Computed values

| Crystal | Symmetry | Case | Theory | Remark | Result |
|---|---|---|---|---|---|
| clean, unfunctionalized surface of amorphous Al2O3 | - | reaction HfCl4 → HfCl3* + Cl*, A = 1.11 nm² per cell | ωB97M-V//r²SCAN+rVV10 | not checked against measurements; one patch of a glass that a learned potential made | ΔE_rxn (separated reactants → adsorbed products) -3.32 eV |
| Pt_4 on monolayer h-BN | - | most stable structure located, not reacted with the substrate | PBEsol | the same calculation in r2SCAN+rVV10 missed its lab check; a much lower form may have been missed; the program warned about an electronic state | average binding energy per atom of the supported cluster, free-atom reference (positive = bound) 3.79 eV |
| the gas-phase dissociation Te(OEt)2 → Te(OEt) + OEt | - | - | ωB97M-V//ωB97X-D3(BJ) | not checked against measurements; a structure keeps a stray imaginary mode | energy required to break the bond at T = 0 K 2.29 eV |
| trigonal Pd-Al compound Pd2Al3 | No. 164 | vacant aluminum site (Va_Al), Al 2d site | RPBE + defect scattering theory | not checked against measurements | direction-averaged residual resistivity per atomic percent in the dilute limit 14.3 μΩ cm per at.% |
| Si | - | arsenic at an interstitial site (As_i), charge-state-specific ground-state geometry | r2SCAN | - | lowest diagonal component of the elastic dipole tensor in its principal axes, for charge state -1 and a Fermi level at the valence band edge (positive if it swells the crystal) 3.5 eV; intermediate principal component of the defect elastic dipole in charge state -1, Fermi energy at the valence-band maximum, positive for a defect that expands the host 6.0 eV; highest principal component of the elastic dipole tensor, P_max (charge state -1, Fermi level at the valence band maximum, positive for expansion of the host) 23.5 eV |
| amorphous indium gallium zinc oxide with an atomic ratio of In:Ga:Zn = 1:4:1 | - | O atom (bonded to 1 In and 2 Ga; 2.69 Å from the defect) at an O vacancy holding one H (charge -1; as H on metal; the missing O was bonded to 1 In and 2 Ga; nearest metals Ga at 1.5 Å, In at 1.6 Å, Ga at 2.3 Å, Ga at 3.3 Å and Zn at 3.6 Å) | LAK on r²SCAN geometries | such values missed their lab check; a learned potential made the glass; metals trap two of the electrons, and in HSE06 such forms are almost never as stable as charge +1 | ¹⁷O C_Q 4.06 MHz |
| Si-doped polar orthorhombic ZrO2 (Pca2₁) with Si on 6.25% of cation sites | - | in-plane lattice fixed to the polar phase's (001) plane at -1% biaxial strain, most stable orientation of this phase, one Zr30Si2O64 special quasirandom structure | r²SCAN+rVV10 | not checked against measurements | pseudocubic short-axis length 4.998 Å; intermediate-length cell edge in the pseudocubic setting 5.093 Å; longest cell edge in the pseudocubic setting 5.253 Å |
| organosilicate glass (SiCOH) with two methyl groups to three Si (modelled as Si27C18O45H54) | - | reaction Si-O + HCl → Si-Cl + H-O of one molecule with one Si-O bond, at one 1.64 Å bond picked for a low product, with the attacked Si bonded to 3 O and 1 C, and the leaving O to 2 Si at an angle of 140° to the bond | rev-vdW-DF2 on r²SCAN+rVV10 geometries | barely checked against measurements; the glass is a bond-switching model; probably about 0.2 eV too low, to judge by coupled cluster on molecules | reaction barrier measured from the free molecule and the empty glass 0.94 eV; energy barrier relative to the most stable pre-reaction complex at the bond 1.10 eV |
| Al(Me-amd)I* → Al(Me-amd)* + I* on the Al/Sc-terminated Al3Sc(111) surface | - | Me-amd: N,N'-dimethylacetamidinate | harmonic transition-state theory on r²SCAN+rVV10//rev-vdW-DF2 | the same calculation in rev-vdW-DF2 missed its lab check on barriers | log10 of the forward rate constant in s⁻¹ at 200 °C 11.5; log10 of the forward rate constant in s⁻¹ at 300 °C 11.7; log10 of the forward rate constant in s⁻¹ at 400 °C 11.8; log10(k_rev/s⁻¹) at 300 °C, per site at unit coverages 13.1 |
| bare (010)-oriented β-Ga2O3 surface | - | surface Ga atom (bonded to 3 O, and to S of the adsorbate; level with the adsorbate-free surface's top heavy atom; one of 2 alike) beside reacted EtSH (split into C2H5S (on Ga) and H (on O)), coverage 0.73 × 10¹⁴ cm⁻² | PBEsol ΔSCF on r²SCAN+rVV10 geometries | its lab check passed, but had no case like this; the surface is metastable, as it has a lower form; other products may be lower | EB(Ga 2p3/2) − EB(substrate Ga 2p3/2) -0.11 eV |
| the aqueous cleavage of the Si-Br bond of Si(SiH3)3-Br (a cluster model of silicon after a halogen's etch) by HO2⁻ (keeping its O-O bond) | - | 3 further explicit waters, etchant at 1 mol/L, associative path | ωB97M-V/SMD//B3LYP-D4 | this method missed its lab check; the change with temperature is unreliable; rough, as its top isn't a saddle | ΔG‡ at 80 °C (maximum rise in G from the reactants or any prior minimum) 40.1 kJ/mol; log10 of the Eyring rate constant per bond (s⁻¹) at 80 °C and 1 M etchant 6.9 |
| one adsorbed Mo atom on a (0001)-oriented Co substrate compressed by 1.5% along both in-plane directions | - | - | RPBE | - | distance to the closest Co atom at the energetically most favorable site 2.22 Å; height h at the preferred adsorption site, above the top atom of the clean surface 1.67 Å; Bader charge at the preferred adsorption site 0.38 e; size of the adatom's Hirshfeld spin moment at its lowest-energy binding site 0.92 μ_B; ΔE(hcp − fcc) -0.254 eV |
| clean c-TaN(100) with a distorted structure | - | Hf atom (bonded to 3 N and 5 C, and to N of the surface) of intact adsorbed HfCp(NMe2)3, coverage 0.65 × 10¹⁴ cm⁻² | r²SCAN on r²SCAN+rVV10 geometries | the thin slab distorts; the surface is metastable, as it has a lower form; a bond of the surface opens | ground-state Bader charge of Hf 2.17 e; q_Bader(Hf) with the core hole (hole charge included) 1.85 e; Bader electrons gained by the adsorbate upon core-hole creation (overestimates the charge transfer) 1.15 |
| the reaction CHOH* → HCO* + H* on Al-terminated Al3Ta(110) | - | - | harmonic transition-state theory on r²SCAN+rVV10//rev-vdW-DF2 | the same calculation in rev-vdW-DF2 missed its lab check on barriers | log10 of the forward rate constant in s⁻¹ at 200 °C 4.0; log10 of the forward rate constant in s⁻¹ at 300 °C 5.6; log10 of the forward rate constant in s⁻¹ at 400 °C 6.7 |
| removal of one neutral chlorine atom from gaseous GeCl(NH2)⁻ to leave Ge(NH2)⁻ | - | - | ωB97M-V//ωB97X-D3(BJ) | not checked against measurements | dissociation energy D_0 4.54 eV |
| SiH2I2 adsorbate on the (101) surface of α-cristobalite SiO2 with a single silanol coverage of 4.9 per nm² | - | non-dissociative adsorption, θ = 0.61 nm⁻² | HSE06-D3//r²SCAN+rVV10 | the same calculation in r2SCAN+rVV10 missed its lab check | electronic adsorption energy ΔE_ads, exothermic negative -0.68 eV |
| the reaction CH3NH2* → CH3* + NH2* on Rh(111) | - | - | optB88-vdW//rev-vdW-DF2 | not checked against measurements | reaction energy for separately adsorbed reactants and products 0.27 eV |
| N on O's site in amorphous InGaZnO4 | - | charge +1, as N bonded to an O, with O bonded to Ga at 1.91 Å, In at 2.22 Å, and N bonded to Zn at 1.96 Å, In at 2.12 Å, In at 2.25 Å, In at 2.61 Å | r2SCAN | a learned potential made the glass; the holes would rather be in the valence band | O-N bond length 1.553 Å; largest harmonic vibrational wavenumber with only the defect atoms free to move 747 cm⁻¹; Bader charge on that O atom -0.89 e; Bader charge on that N atom -0.93 e |
| cubic W | No. 229 | antimony replacing tungsten at the pure screw (1/2)⟨111⟩ dislocation, dislocation with b = 1/2⟨111⟩ lying along ⟨111⟩, defect–image distance 8.2 Å along the line | r²SCAN on PBEsol geometries | this method missed its lab check | defect–dislocation binding energy, positive for attraction 1.02 eV |
| aqueous-phase deprotonation [Mn(NH3)(H2O)6]²⁺ → [Mn(NH3)(OH)(H2O)4]⁺ + H⁺ + H2O | - | - | LC-ωPBE-D3(BJ)/SMD//B3LYP-D4 with no outer waters and a literature proton hydration energy | the same calculation in ωB97M-V/SMD missed its lab check; the method's mean absolute error on like measurements is 4.1 log units | acid ionization constant (pK_a) at 25 °C 7.0 |
| hexagonal Ti | No. 194 | nitrogen atoms inserted at random interstitial positions, c = 3.1/100 per lattice site | PBEsol | - | atomic RMSD from ideal lattice sites 0.02 Å; largest principal strain against the perfect crystal at equal volume (in any cell, uncertain by up to 2 points) 0.3 %; mean number of titanium neighbours around an interstitial 6 |
| SiCl(CH3)3 + Si(NH2)4 → Si(CH3)3(NH2) + SiCl(NH2)3 transition state (gas phase) | - | singlet path, step 2 of 2; second reactant: a molecular model of an amino group; surface modeled: silicon nitride | ωB97X-D3(BJ) | - | magnitude of the imaginary wavenumber 107 cm⁻¹; net Hirshfeld charge on the first reactant moiety -0.05 e |
| wurtzite GaN with Nd on 8.33% of the cation sites | - | stress-free, one quasi-random Ga44Nd4N48 cell | HSE06 | not checked against measurements | cell parameter a 3.251 Å; c lattice parameter 5.238 Å |
| the gas-phase reaction W(SiMe3)Cl5 → WCl5 + SiMe3 | - | - | a collision-limit estimate on r²SCAN-D4//PBE0-D3(BJ) | not checked against measurements; spin-orbit coupling is treated only roughly | log10 of the upper limit to the high-pressure-limit rate constant (s⁻¹) at 200 °C 5.2; log10 of the upper limit to the high-pressure-limit rate constant (s⁻¹) at 300 °C 7.6; log10 of the upper limit to the high-pressure-limit rate constant (s⁻¹) at 400 °C 9.2 |